crystal & space group & method & magnetic moment [μB per atom] \\
\hline
Cd$_{6}$InSb$_{4}$I$_{3}$ & R3 & r2SCAN+rVV10 & 0.00 \\